Simulation summary

HfNbS$_{4}$ [#164], same cell size and shape as HfNbSe$_{4}$ / HSE06 / calculated VBM–CBM gap 0.00 eV
Ag4In4Se5S3 [P1] / HSE06 / calculated VBM–CBM gap 1.34 eV
MgCd$_{6}$ZnS$_{8}$ [#111], at p = 2 GPa / HSE06 / calculated VBM–CBM gap 2.61 eV
C$_{12}$H$_{16}$NiO$_{2}$S$_{8}$ [#2], at p = 4 GPa / evGW0@r²SCAN / calculated VBM–CBM gap 1.56 eV
NpBr$_{3}$ [#176] / GGA-PBEsol (remark: doubtful: the gap is so narrow that the bands may be crossed or inverted) / calculated VBM–CBM gap 0.08 eV
NaBaHgBi [#216], +1.5% biaxial strain parallel to (111) / QSGW / calculated VBM–CBM gap 1.27 eV
NiNb$_{2}$O$_{6}$ [#65] / GGA-PBEsol (remark: not the ground state) / calculated VBM–CBM gap 0.00 eV [measured: NiNb2O6 (columbite-type orthorhombic, Pbcn): band gap = 2.2 eV]
Bi$_{2}$Se [#164], [11$\bar{2}$0]–[1$\bar{1}$00] shear strain: +0.75% / HSE03 / calculated VBM–CBM gap 0.00 eV
PdIr$_{3}$Ge$_{2}$ [#187] / BEEF-vdW / calculated VBM–CBM gap 0.00 eV
Mg4ScAg5 [P4/mmm] / TM / calculated VBM–CBM gap 0.00 eV
RbLi2BrCl2 [Immm], +1.6% uniaxial strain along [010], other dimensions held / HSE06 / calculated VBM–CBM gap 6.01 eV
NbAu3 [Pmmn] / HSE06 / calculated VBM–CBM gap 0.00 eV